{"formula": "CrB-type scandium monosilicide", "xc": "mBEEF", "volume [Å³/atom]": 18}
{"formula": "PbBa₂Br₃I₃", "sg": "P3", "xc": "r2SCAN", "formation energy [eV/atom]": -2.0}
{"formula": "ordered Cs₀.₅K₀.₅GeSb", "sg": "P3m1", "case": "using the CsKGe₂As₂ cell parameters", "xc": "HSE06", "theoretical smallest direct gap [eV]": 1.348, "median energy of the optical transitions [eV]": 3.783}
{"formula": "AgAlSe2", "sg": "P42/m", "xc": "OFR2", "formation energy [eV/atom]": -0.6}
{"formula": "Y2ErZn6Al6", "sg": "Fmmm", "xc": "PBEsol", "density of states within about 0.4 eV of the Fermi level [states/eV per atom]": 0.594, "spin polarisation near the Fermi level [%]": -51.73, "largest spin moment on one atom [μB]": 2.516}
{"formula": "rubidium lead trichloride", "sg": "I4/mcm", "xc": "r2SCAN+SOC", "energy relative to the R-3c structure [meV/atom]": -1.03}
{"formula": "Ta₂BaS₆", "sg": "C2/m", "case": "biaxial ε_∥ = +2%, (100) plane", "xc": "r2SCANh", "theoretical band gap [eV]": 2.0}
{"formula": "ordered Hg₀.₃₇₅Cd₀.₆₂₅S₀.₈₇₅Se₀.₁₂₅", "sg": "P3m1", "case": "using the Hg₃Zn₅S₇Se cell parameters", "xc": "BEEF-vdW", "mean electron effective mass [m_e]": 0.09}
{"formula": "SnIrZrLi", "sg": "F-43m", "xc": "r2SCAN", "hole mass (harmonic mean over directions) [m_e]": 0.640, "shear modulus (Hill average) [GPa]": 78.29, "Young's modulus (Hill average) [GPa]": 199.9, "elastic constant C11 [GPa]": 218.7, "elastic constant C12 [GPa]": 114.2}
{"formula": "V₃HfC₃Si", "sg": "R3m", "case": "using the HfTa₃C₃Si cell parameters", "xc": "mBEEF", "density of states within about 0.2 eV of the Fermi level [states/eV per atom]": 0.773}
{"formula": "InCu₂BSe₄", "sg": "Aem2", "xc": "r2SCAN", "density [g/cm³]": 5.710, "mean distance to the nearest neighbour [Å]": 2.223, "lattice constant a [Å]": 7.832, "lattice constant b [Å]": 7.823, "lattice constant c [Å]": 10.80}
{"formula": "In2Al5Sb6As", "sg": "R3m", "case": "-4.5% biaxial strain in the (0001) plane", "xc": "PBEsol", "energy relative to the unstrained cell [meV/atom]": 44.02, "mean in-plane stress, positive in tension [GPa]": -5.535}
{"formula": "CoLaGe", "sg": "P4/nmm", "case": "nonmagnetic calculation", "xc": "HISS", "density of states within about 0.4 eV of the Fermi level [states/eV per atom]": 0.508}
{"formula": "AlIn₂P₃", "sg": "I4/mmm", "case": "using the In₂AlAs₃ cell parameters", "xc": "HISS+SOC", "theoretical band gap [eV]": 0.0}
{"formula": "CdSn2O2I2", "sg": "C2/m", "xc": "r2SCAN+rVV10", "hole mass (harmonic mean over directions) [m_e]": 0.811}
{"formula": "AlGaZn₂La", "sg": "Imm2", "case": "biaxial ε_∥ = +0.5%, (001) plane", "xc": "AM05", "density of states within about 0.2 eV of the Fermi level [states/eV per atom]": 0.296}